We ran hybrid DFT (HSE06) on a (101)-oriented surface of CaMg5La4 (P4/mmm, #123) (15.4 Å thick) and found that its calculated bandgap is 0.00 eV.
We ran hybrid DFT (HSE06) on the (010) surface of PbCdOCl2 (P21/c) (6.0 Å film) and found that its calculated bandgap is 4.68 eV.
We ran PBEsol+DMFT on a (110)-oriented surface of Ti2InAl (P4/mmm, #123) (4.1 Å thick) and found that its calculated bandgap is 0.00 eV.
When BaBeAsH (P3m1, #156) is calculated with hybrid DFT (HSE06), the calculated bandgap is 2.14 eV.
We ran hybrid DFT (HSE06) on SrYAgSSe2 (Cmcm, #63) and found that its calculated bandgap is 2.34 eV.
When a (010)-oriented surface of V3Mo (Cmcm, #63) (4.2 Å thick) is calculated with hybrid DFT (HSE06), the calculated bandgap is 0.00 eV.
When the (101) surface of Fe8Si (I4/mmm) (6.2 Å film) is calculated with PBEsol+DMFT, the calculated bandgap is 0.00 eV.
When the (11-20) surface of LuTlS2 (R-3m) (5.8 Å film) is calculated with hybrid DFT (HSE06), the calculated bandgap is 1.86 eV.
We ran HISS on TaNb (R-3m, #166) and found that its calculated bandgap is 0.00 eV.
When CuRuBr6 (C2/m, #12) is calculated with mBEEF, the calculated bandgap is 0.00 eV.
When a (101)-oriented surface of Rh4CoAl5 (P4/mmm, #123) (11.6 Å thick) is calculated with MS-PBEl, the calculated bandgap is 0.00 eV.
When a (100)-oriented surface of Au8In (C2/m, #12) (4.3 Å thick) is calculated with HSE12s, the calculated bandgap is 0.00 eV.
When a (100)-oriented surface of CaAu4Cd2 (I4/mmm, #139) (7.1 Å thick) is calculated with HSE12, the calculated bandgap is 0.00 eV.
When an atomically thin sheet of Ta2S (P4/nmm, #129) (N = 2 layers) is calculated with DFT (LDA), the calculated bandgap is 0.00 eV.
When the (11-20) surface of TiTaW (P3m1) (9.0 Å film) is calculated with hybrid DFT (HSE06), the calculated bandgap is 0.00 eV.
When a (11-20)-oriented surface of corundum-type In2S3 (13.1 Å thick) is calculated with hybrid DFT (HSE06), the calculated bandgap is 1.39 eV. In experiments on bulk In2S3 (β, I41/amd), the band gap is 2.0 eV.